Simulation summary

Mg2PdSn2 (space group I4_1/amd) / r2SCAN / electrons per atom (filled shells, Pd 4d) 9.5 / band centre from the Fermi level (filled shells, Pd 4d) -4.02 eV / electrons per atom (filled shells, Sn 5s) 1.6 / band centre from the Fermi level (filled shells, Sn 5s) -7.97 eV / electrons per atom (filled shells, Sn 5p) 3.4 / band centre from the Fermi level (filled shells, Sn 5p) -3.44 eV
ZnSnVF6 (space group P-31c) / r2SCAN+U / electrons per atom (filled shells, Zn 3d) 10 / band centre from the valence band top (filled shells, Zn 3d) -6.67 eV / electrons per atom (filled shells, Sn 5s) 1.9 / band centre from the valence band top (filled shells, Sn 5s) -5.36 eV / electrons per atom (filled shells, Sn 5p) 0.6 / band centre from the valence band top (filled shells, Sn 5p) -7.03 eV
Mn4Co3Pt (space group Pmmm) / r2SCAN / electrons per atom (filled shells, Mn 3d) 5.7 / band centre from the Fermi level (filled shells, Mn 3d) -2.13 eV / electrons per atom (filled shells, Co 3d) 7.9 / band centre from the Fermi level (filled shells, Co 3d) -1.65 eV / electrons per atom (filled shells, Pt 5d) 9.0 / band centre from the Fermi level (filled shells, Pt 5d) -4.10 eV
Ca3Mg2Sb4 (space group C2/m) / r2SCAN+rVV10 / electrons per atom (filled shells, Sb 5s) 1.8 / band centre from the Fermi level (filled shells, Sb 5s) -8.97 eV / electrons per atom (filled shells, Sb 5p) 4.7 / band centre from the Fermi level (filled shells, Sb 5p) -2.07 eV
CsScGeTe3 (space group P2_1/m) / r2SCAN+rVV10 / electrons per atom (filled shells, Cs 5p) 6.0 / band centre from the valence band top (filled shells, Cs 5p) -9.04 eV / electrons per atom (filled shells, Sc 3d) 1.7 / band centre from the valence band top (filled shells, Sc 3d) -2.09 eV / electrons per atom (filled shells, Ge 4s) 1.7 / band centre from the valence band top (filled shells, Ge 4s) -7.72 eV
AlTi2VO6 (space group P1) / r2SCAN+U / electrons per atom (filled shells, Al 3p) 0.6 / band centre from the valence band top (filled shells, Al 3p) -6.84 eV / electrons per atom (filled shells, Ti 3d) 2.0 / band centre from the valence band top (filled shells, Ti 3d) -4.54 eV / electrons per atom (filled shells, V 3d) 3.4 / band centre from the valence band top (filled shells, V 3d) -1.66 eV
NbV4Ru5 (space group P4/mmm) / r2SCAN / electrons per atom (filled shells, Nb 4d) 4.1 / band centre from the Fermi level (filled shells, Nb 4d) -2.26 eV / electrons per atom (filled shells, V 3d) 3.8 / band centre from the Fermi level (filled shells, V 3d) -2.93 eV / electrons per atom (filled shells, Ru 4d) 7.3 / band centre from the Fermi level (filled shells, Ru 4d) -3.47 eV
CsFeS2 (space group Immm) / r2SCAN+rVV10 / electrons per atom (filled shells, Cs 5p) 6.0 / band centre from the valence band top (filled shells, Cs 5p) -8.04 eV / electrons per atom (filled shells, Fe 3d) 6.3 / band centre from the valence band top (filled shells, Fe 3d) -3.56 eV / electrons per atom (filled shells, S 3p) 4.9 / band centre from the valence band top (filled shells, S 3p) -2.43 eV